Task: estimate the r²SCAN+U result for NiGaF6 (P-1).
Answer: atomic volume 11.1 Å3/atom